Calculated properties

Task: estimate the DFT (PBE) result for Ag6TeSe5 (space group #156).
Answer: density of states N(E) averaged over approximately E_F ± 0.4 eV 0.364 states/eV per atom

Task: estimate the GFN1-xTB (tight binding) result for Mo6InS8 (space group R-3) (-1.5% biaxial strain in the (0001) plane).
Answer: density of states N(E) averaged over approximately E_F ± 0.4 eV 0.690 states/eV per atom, strain energy 3.752 meV/atom and mean in-plane stress σ_∥ (positive = tensile) -2.634 GPa

Task: estimate the r2SCAN meta-GGA result for CeC3O6H3 (space group #160).
Answer: density of states N(E) averaged over approximately E_F ± 0.4 eV 0.221 states/eV per atom, spin polarization near E_F 100 % and highest spin moment of any atom 0.963 μB

Task: estimate the PBE+D3(BJ) result for NbMo3S8 (space group Pmm2) (+3% shear strain between [100] and [001]).
Answer: density of states N(E) averaged over approximately E_F ± 0.4 eV 0.241 states/eV per atom, strain energy 3.930 meV/atom and σ_shear 2.430 GPa

Task: estimate the DFT (PBEsol) result for In4Al2N3As3 (space group #25).
Answer: density of states N(E) averaged over approximately E_F ± 0.4 eV 0.170 states/eV per atom

Q: What does DFT-LDA give for Si6CGe5 (space group #156) (-1.5% biaxial strain in the (0001) plane)?
A: The density of states N(E) averaged over approximately E_F ± 0.4 eV is 0.086 states/eV per atom.

Q: What does DFT-LDA give for Sn5Ge3Pb4 (space group P3m1)?
A: The density of states N(E) averaged over approximately E_F ± 0.4 eV is 0.258 states/eV per atom.

Q: What does DFT (PBEsol) give for Al4HfZrC5 (space group R3m) (+2.4% biaxial strain in the (0001) plane, other dimensions held)?
A: The density of states N(E) averaged over approximately E_F ± 0.4 eV is 0.158 states/eV per atom, the strain energy is 20.52 meV/atom and the mean in-plane stress σ_∥ (positive = tensile) is 11.06 GPa.